thermal ALD of ZrAl3 from ZrI4 followed by AlI3 and then H2 on the Al-terminated D023 ZrAl3(110) surface, doses: 10 Pa for 2 s then 100 Pa for 10 s then 100 Pa for 10 s, with 5 s purges by a mean-field microkinetic model on rev-vdW-DF2 (worse than guessing on published processes) (remark: this model missed its lab check; saturation is unsure, as dense layers rebuild the surface; etching; that may be false, as this functional puts deposition too far uphill; the amount may depend on the film's assumed reach) -> net growth per cycle (GPC) of Al at 300 °C -1.2 atoms/nm², net growth per cycle (GPC) of Zr at 300 °C -0.40 atoms/nm², net growth per cycle (GPC) of Al at 400 °C -11 atoms/nm², net growth per cycle (GPC) of Zr at 400 °C -3.8 atoms/nm²
thermal ALD of RuAl on Al/Ru-terminated RuAl(110) from Ru(chd)(CO)3, then AlH3(N(CH3)3), doses: 10 Pa for 2 s then 100 Pa for 10 s, with 5 s purges, chd: 1,3-cyclohexadiene by a mean-field microkinetic model on optB88-vdW//rev-vdW-DF2 (worse than guessing on published processes) (remark: this model missed its lab check; growth from the precursor alone may be false; the model has no sink for the precursor's carbon, so any that stays limits growth; the cycles deposit an excess of the co-reactant's metal, with solid C favoured; the co-reactant alone keeps depositing its own metal; the precursor alone deposits more if its residues can form a compound) -> net growth per cycle (GPC) of Al at 300 °C 1.2e+07 atoms/nm², net growth per cycle (GPC) of Ru at 300 °C 0.00 atoms/nm²
thermal ALD of Ni2Al3 on Al-terminated Ni2Al3(10-11) from Ni(CO)4, then Al(N(CH3)2)3, then H2, doses: 10 Pa for 2 s then 100 Pa for 10 s then 100 Pa for 10 s, with 5 s purges by a mean-field microkinetic model on optB88-vdW//rev-vdW-DF2 (worse than guessing on published processes) (remark: this model missed its lab check; growth from the precursor alone may be false; the model has no sink for the precursor's carbon, so any that stays limits growth; unlimited, CVD-like growth from an endless supply of gas, off the film's composition, with solid C favoured) -> net growth per cycle (GPC) of Al at 100 °C 0.042 atoms/nm², net growth per cycle (GPC) of Ni at 100 °C 20 atoms/nm², net growth per cycle (GPC) of Al at 400 °C 140 atoms/nm², net growth per cycle (GPC) of Ni at 400 °C 2300 atoms/nm²